DFT results

orthorhombic Ni3Ga2Ge (Immm, #71)
functional: r²SCAN
heat of formation: -0.37 eV per atom

orthorhombic BaNi2HfO6 (Pmma, #51)
functional: r2SCAN+U
volume: 12.1 Å³/atom

monoclinic NiTi7N8 (P21/m, #11), double counting: fixed, bands: r2scan, kelvin: 600
functional: r2SCAN+DMFT at 600 K with a fixed double counting, paramagnetic
Eg (DMFT, paramagnetic): 0.0 eV

hexagonal MgSiO3 (P63/mmc, #194)
functional: a fit to the RPA's screening (on r2SCAN's bands)
screening wavenumber: 1.49 Å⁻¹

Ta3B (Pmmm)
functional: r²SCAN
total magnetic moment per atom: 0.00 Bohr magnetons per atom

orthorhombic TiMnCo4Ge2 (Amm2, #38)
functional: r²SCAN
elastic shear modulus: 93 GPa
Young's modulus of elasticity: 240 GPa

hexagonal Cu5FeRh6O13 (P-6m2, #187)
functional: r2SCAN+U
energy lowering from the trial's own spin structure to the most stable one found, whether collinear or non-collinear: 21.2 meV per magnetic atom
stabilisation energy of non-collinear magnetic order at fixed crystal structure: 25.8 meV per magnetic atom
spin-spin angle θij of the nearest noncollinear pair: 120 °
energy lowering from the most stable collinear to a non-collinear spin structure: 21.2 meV per magnetic atom
energy gain of noncoplanar order over the lowest coplanar or collinear state: 0.0 meV per magnetic atom
magnetisation μ₀M with spins free to rotate: 0.00 T

PtO(OH)2 (P212121)
functional: r²SCAN
calculated energy gap: 0.00 eV